Calculated properties

With r²SCAN+rVV10, we obtain for the etch step (*Ge)SiH(OH)2 → *GeH + Si(OH)2(g) (Si(OH)2 leaving) on hydrogen-terminated germanium (111) with one Ge-H bond per top-layer atom (in-plane cell area of 1.25 nm²) (remark: this method missed its lab check on desorption) a reaction energy (products separated) of 1.94 eV and an E_des of the gaseous product of 0.23 eV.
With r²SCAN+rVV10, we obtain for the reaction O-H* + AlMe2(OiPr) → O-AlMe(OiPr)* + CH4 (first ligand exchange) on monoclinic HfO2(-111) surface, hydroxylated to 2.3 terminal OH nm⁻² and 2.3 bridging OH nm⁻², with 2.3 H2O nm⁻² (surface supercell of 1.31 nm²) (remark: not checked against measurements) a net reaction energy including product desorption, from separated reactants to separated products of -4.01 eV, a reaction energy ΔE, separated reactants → separated products, at the most favorable site found of -4.07 eV, an E_rxn with the gaseous product still adsorbed, relative to the separated reactants of -4.27 eV and a ΔE_des of the gaseous product of 0.25 eV.
With optB88-vdW//rev-vdW-DF2, we obtain for the reaction AlH(CH3)2* → Al(CH3)2* + H* on Al-terminated RuAl(100) precovered with 1.9 dmbd per nm² (1.61 nm² cell, dmbd: 2,3-dimethylbutadiene) (remark: this method puts whole depositions too far uphill; the program warned about an electronic state) a ΔE_rxn (species adsorbed separately) of 0.47 eV.
Calculations on the dissociation of adsorbed CHCHCHCHCHC into adsorbed CHCCHCHCHC and H on Pt(111) with rev-vdW-DF2 (remark: not checked against measurements) yield a ΔE_rxn (species adsorbed separately) of -0.12 eV.
With r²SCAN+rVV10//rev-vdW-DF2, we obtain for the reaction dmap* → CH3N(CH3)CH2C(CH3)O* + H* on Al/Ni-terminated NiAl(110) precovered with 2.4 dmap per nm² (1.64 nm² cell, dmap: 1-dimethylamino-2-propoxide) (remark: not checked against measurements; the layer rearranges into a higher form than its reference, and a lower one may exist; the layer rearranges into a lower form than its reference; the layer has a lower arrangement that the search missed) a ΔE_rxn (species adsorbed separately) of 0.51 eV.
With optB88-vdW//rev-vdW-DF2, we obtain for the reaction Ti(N(CH3)2)2Cl2* → Ti(CH3NCH2)(N(CH3)2)Cl2* + H* on Si/Ti-terminated C54-TiSi2(131) (axes a < b < c) (remark: this method puts whole depositions too far uphill) a ΔE_rxn (species adsorbed separately) of -0.08 eV.
With rev-vdW-DF2, we obtain for the elementary step AlH(CH3)Cl* + * → AlHCl* + CH3* on Al-terminated Ni2Al3(10-11) (remark: this method puts whole depositions too far uphill) a ΔE_rxn (species adsorbed separately) of 0.11 eV.
With RPBE//rev-vdW-DF2, we obtain for the reaction IrO(CH2CHCHCH2)* → IrO* + CH2CHCHCH2* on Ir(100) (remark: this method puts whole depositions too far uphill) a ΔE_rxn (species adsorbed separately) of -1.34 eV.
Calculations on the reaction Ti(Cp)* → Ti* + (Cp)* on Si/Ti-terminated Ti5Si3(0001) with optB88-vdW//rev-vdW-DF2 (remark: this method puts whole depositions too far uphill; the program warned about an electronic state) yield a ΔE_rxn (species adsorbed separately) of 0.61 eV.
With rev-vdW-DF2//r²SCAN+rVV10, we obtain for the etch step Cl(g) → Cl (on the site's own Si), with the surface's Si-Si and Si-Si (the named bond) parted, and Si-Cl formed (the first reaction of Cl• near the Si-Si back bond of (*Si)2SiCl2; once the site has reacted with 1 Cl2) on Si(111) with one Cl bonded to every outermost Si atom (cell area 1.15 nm²) (remark: not checked against measurements; an adsorbed atom starts beneath the surface; includes the strain of a crowded layer; its electronic state is in doubt; without the halogen atom's spin-orbit coupling) a reaction energy relative to the separated reactants of -2.65 eV.
With rev-vdW-DF2//r²SCAN+rVV10, we obtain for the ligand transfer F* + SiHCl(CH3)2 → Cl* + SiHF(CH3)2, which hands Cl to a top Li atom (originally bonded to 5 F) on (100) surface of LiF (cell area 1.18 nm²) (remark: not checked against measurements; the product has a lower form) a reaction energy ΔE = E(separated products) − E(separated reactants) of 1.47 eV and an energy change on desorption of the gaseous product of 0.93 eV.
Calculations on the reaction HN(CH3)2* → N(CH3)2* + H* on Ni/Si-terminated NiSi(010) (axes b < a < c) with RPBE//rev-vdW-DF2 (remark: not checked against measurements) yield a ΔE_rxn (species adsorbed separately) of -0.01 eV.
With optB88-vdW//rev-vdW-DF2, we obtain for SiH2(CH3)2(a) → SiH2CH3(a) + CH3(a) on the tungsten (110) surface (remark: not checked against measurements) a ΔE_rxn (species adsorbed separately) of -0.52 eV.
With optB88-vdW//rev-vdW-DF2, we obtain for SiHCl3* → SiHCl2* + Cl* on Si-terminated NiSi2(111) with 8.7 Cl nm⁻² preadsorbed (A = 1.15 nm²) (remark: not checked against measurements; the surface itself rearranges; the layer rearranges into a higher form than its reference, and a lower one may exist; an adsorbed state may be short-lived) a ΔE_rxn (species adsorbed separately) of 1.88 eV.
With rev-vdW-DF2, we obtain for the reaction H2* + Cl* → HCl* + H* on Al-terminated Al3Ti(110) precovered with 11.4 Cl per nm² (A = 1.4 nm²) (remark: not checked against measurements; the surface itself rearranges; an adsorbed state may be short-lived; the layer rearranges into a lower form than its reference; the layer has a lower arrangement that the search missed; may include a further rebuilding of the surface) a ΔE_rxn (species adsorbed separately) of 0.24 eV.
With rev-vdW-DF2, we obtain for the decomposition of COH* into CO* and H* over the Mo/Si-terminated (110) facet of MoSi2 in its tetragonal phase (remark: not checked against measurements) a ΔE_rxn (species adsorbed separately) of -0.80 eV.
Calculations on the reaction SiH3CH3* → SiH2CH3* + H* on Co/Si-terminated CoSi(100) precovered with 4.3 PF3 per nm² (1.17 nm² cell) with rev-vdW-DF2 (remark: not checked against measurements) yield a ΔE_rxn (species adsorbed separately) of 0.11 eV.
With rev-vdW-DF2 on r²SCAN+rVV10 geometries, we obtain for the reaction Si-H + HCl → Si-Cl + H2 of one molecule with one Si-H bond in hydrogenated amorphous Si network (H12Si108) in which 10% of the atoms are H (search over bonds of this kind, lowest result) (remark: the same calculation in r2SCAN+rVV10 missed its lab check on reaction energies; a learned potential made the glass; some cells of the glass have a lower form) a reaction energy ΔE (from the isolated molecule and bare glass, byproduct released as gas, negative if favorable) of -0.94 eV.
With r²SCAN+rVV10, we obtain for the etch step *CoF + *F → CoF2(g) (the Co is an adatom, and takes F from the terrace) on Co(0001) with a terrace F coverage of 10.7 nm⁻² (cell area 0.84 nm²) (remark: not checked against measurements) a ΔE to the adsorbed final state, prior to desorption of -0.39 eV and an E(adsorbed product, lowest form found) − E(reactant state) of -0.51 eV.
Calculations on the etch step *RuO2 + *F → RuO2F(g) (the Ru is an adatom, and takes F from the terrace) on Ru(10-10) with 9.8 F per nm² on its terrace (0.92 nm² cell) with RPBE//r²SCAN+rVV10 (remark: not checked against measurements; its electronic state is in doubt; r2SCAN+rVV10's magnetism here may be an artefact; the open-shell product is less sure) yield an energy of reaction with the products at infinite separation of 1.97 eV, an energy change on desorption of the gaseous product of 1.98 eV and a product desorption energy, starting from its lowest-energy adsorption mode found of 2.66 eV.
With RPBE//rev-vdW-DF2, we obtain for the decomposition Al(C2H5)I* → AlI* + C2H5* on CuAl(001) in its η2 phase (Al/Cu-terminated, axes b < c < a) (remark: this method puts whole depositions too far uphill) a ΔE_rxn (species adsorbed separately) of -0.01 eV.
Calculations on the etch step *AsH2 + *AsH → *As + AsH3(g) (AsH3 forming from AsH2 and a neighbouring AsH; once the site has reacted with 3 HBr) on unpassivated GaAs(110) surface (in-plane cell area of 1.35 nm²) with rev-vdW-DF2//r²SCAN+rVV10 (remark: not checked against measurements; other bonds change too; the initial surface may have a lower form) yield a reaction energy (to the separated products, at the best site found) of 0.81 eV.
With r²SCAN+rVV10, we obtain for the reaction Si-O + HCl → Si-Cl + H-O of one molecule with one Si-O bond in bond-switching model of amorphous SiO2 at normal density (mean of representative bonds, n = 3) (remark: this method missed its lab check on reaction energies; the glass is a bond-switching model; at some sites the attacked bond doesn't fully break) an overall reaction energy from the free gas molecule and guest-free glass to the product (negative if downhill) of 1.16 eV.
Calculations on bond scission in CH3CH(CH2)CH3* forming CH3C(CH2)CH3* + H* on Al-terminated θ-CuAl2(001) after preadsorption of 8.2 N atoms nm⁻² (A = 1.46 nm²) with optB88-vdW//rev-vdW-DF2 (remark: not checked against measurements; the surface itself rearranges; the layer rearranges into a higher form than its reference, and a lower one may exist; the layer rearranges into a lower form than its reference; the layer has a lower arrangement that the search missed; the search may have missed a lower arrangement of the layer; may include a further rebuilding of the surface) yield a ΔE_rxn (species adsorbed separately) of -0.28 eV.
Calculations on the reaction CH2CHCHC* → CHCHCHC* + H* on Rh(100) with r²SCAN+rVV10//rev-vdW-DF2 (remark: not checked against measurements) yield a ΔE_rxn (species adsorbed separately) of -0.21 eV.
Calculations on the reaction Si-C + CH3OH → Si-OCH3 + H-C of one molecule with one Si-C bond in SiCO glass without hydrogen (carbon content 9 at.%, represented by Si42C10O64) (search over bonds of this kind, lowest result) with r²SCAN on r²SCAN+rVV10 geometries (remark: the same calculation in r2SCAN+rVV10 missed its lab check on reaction energies; the glass is a bond-switching model) yield an overall reaction energy from the free gas molecule and guest-free glass to the product (negative if downhill) of -2.51 eV.
With r²SCAN+rVV10, we obtain for the reaction Si2H6 → SiH3* + SiH3* (dissociative adsorption) on Ta(110) clean surface (surface supercell of 1.23 nm²) (remark: not checked against measurements) an energy change from the separated reactants to the product, at the best site located of -4.49 eV.
Calculations on the reaction Ge-Se + H2O → Ge-OH + H-Se of one molecule with one Ge-Se bond in GeSe (amorphous) (one Ge–Se–Ge linkage of 94° picked for low TS energy, reacting bond 2.43 Å, with 2 Se and 2 Ge on the attacked Ge and 2 Ge on the leaving Se) with rev-vdW-DF2 on r²SCAN+rVV10 geometries (remark: the same calculation in r2SCAN+rVV10 missed its lab check on reaction energies; a learned potential made the glass) yield an overall reaction energy from the free gas molecule and guest-free glass to the product (negative if downhill) of 0.29 eV.
With PBE0-D3(BJ) on r²SCAN+rVV10 geometries, we obtain for the reaction Ga-O + HF → Ga-F + H-O of one molecule with one Ga-O bond in Ga2O3 (amorphous) (single typical site: bond length 1.84 Å, Ga under attack with 5 O neighbors, departing O with 3 Ga neighbors and angles to the bond of 99° and 129°) (remark: the same calculation in r2SCAN+rVV10 missed its lab check on reaction energies; a learned potential made the glass; other bonds change too; the search is unsure in glasses with a metal; the attacked bond doesn't fully break) an overall reaction energy from the free gas molecule and guest-free glass to the product (negative if downhill) of -0.38 eV.
Calculations on the etch step (*C)3CH + OH(g) → (*C)3C• + H2O(g) (OH• taking H) on diamond(111), with one H on each top C atom (0.88 nm² cell) with rev-vdW-DF2//r²SCAN+rVV10 (remark: not checked against measurements) yield a reaction energy ΔE = E(separated products) − E(separated reactants) of -0.97 eV, an energy change from the separated reactants to the products as adsorbed, desorption not included of -1.29 eV and an energy change on desorption of the gaseous product of 0.32 eV.
With r²SCAN+rVV10//rev-vdW-DF2, we obtain for SiH3N(CH3)2* → SiH2N(CH3)2* + H* on the Sc/Si-terminated ScSi(010) surface (lattice constants c < a < b) (remark: not checked against measurements) a ΔE_rxn (species adsorbed separately) of -0.10 eV.
Calculations on the reaction HCO* → CH* + O* on Al-terminated D023-ZrAl3(110) with r²SCAN+rVV10//rev-vdW-DF2 (remark: not checked against measurements) yield a ΔE_rxn (species adsorbed separately) of -2.22 eV.